ZnBeSiO4 (R3), (11-20) surface by r²SCAN -> surface energy 1.40 J/m²
La3BiO4Se3 (Amm2), (101) surface by r²SCAN -> surface energy 0.61 J/m²
Ga2Nb5N4 (P-6m2), (10-10) surface by r²SCAN -> surface energy 1.92 J/m²
SnTa4O11 (P6322), (10-10) surface by r²SCAN -> surface energy 1.18 J/m²
Mg3Sc5N7 (R3m), (01-12) surface by r²SCAN -> surface energy 1.14 J/m²
LaCoGe3 (I4mm), (101) surface, spin-unpolarized by r²SCAN -> surface energy 1.21 J/m²
Y2IrO6 (P21/c), (10-2) surface by r²SCAN -> surface energy 0.75 J/m²
Ta2GeC (P63/mmc), (10-12) surface by r²SCAN -> surface energy 2.28 J/m²
ScPt2Zn (Fm-3m), (211) surface by r²SCAN -> surface energy 1.47 J/m²
Lu3Pd5 (Cmcm), (111) surface by r2SCAN+rVV10 -> surface energy 1.60 J/m²
TiRhSi (Pnma), (012) surface by r²SCAN -> surface energy 2.32 J/m²
SnCN2 (R-3m), (10-11) surface by r2SCAN+rVV10 (remark: perhaps lowered by a distortion) -> surface energy 0.02 J/m²
lanthanum sesquioxide (La2O3) (R-3c), (01-12) surface by r2SCAN+rVV10 -> surface energy 0.93 J/m²
TiSi15C16 (I-43m), (100) surface by r²SCAN -> surface energy 3.74 J/m²
CuAl3PN5 (P21), (301) surface by r²SCAN -> surface energy 1.94 J/m²
Tl3Sc5O12 (Pm), (121) surface by r²SCAN -> surface energy 1.19 J/m²
Na4TeO5 (P-1), (001) surface by r²SCAN -> surface energy 0.76 J/m²
Ca3InO (Pm-3m), (211) surface by r²SCAN -> surface energy 0.88 J/m²
SrHfPd2 (P4/mmm), (001) surface by r²SCAN -> surface energy 0.66 J/m²
RhAl (P213), (111) surface by r²SCAN -> surface energy 2.20 J/m²
ThTiO4 (I41/a), (001) surface by r²SCAN -> surface energy 1.06 J/m²
Mg15BeO16 (Cm), (010) surface by r²SCAN -> surface energy 1.73 J/m²
NiGaSn (R-3m), (01-15) surface, spin-unpolarized by GGA-PBEsol -> surface energy 0.96 J/m²
L21 Fe2TiAl, (210) surface by r²SCAN -> surface energy 2.15 J/m²